Simulation summary

Ga7P4Sb3 (Cm) (Cm ordering, 57% unlike pairs) was studied in HSE06 (remark: doubtful: it includes the strain energy of another functional's geometry), where its relative energy vs. the Cm ordering with 52% heteroatomic pairs equals -7.390 meV atom⁻¹.